DFT results

| formula | symmetry | case | functional | remark | result |
|---|---|---|---|---|---|
| monoclinic hafnium oxide | P21/c, monoclinic | Pd-for-Hf substitution (Pd_Hf), net spin 2 μB at charge +2 and 1 μB at charge +1 | HISS | the host itself traps this carrier about as well; this method missed its lab check | (+2/+1) defect level above the top of the valence band 0.76 eV; (+2/+1) defect level below the bottom of the conduction band 5.82 eV |
| ZnO (zinc oxide) | P63mc, hexagonal | wurtzite structure, in tension along [2-1-10], other stresses relaxed | HSE06 on r2SCAN geometries | the same calculation in r2SCAN missed its lab check | theoretical tensile strength (estimated at the strain of the r2SCAN stress peak) 18.1 GPa |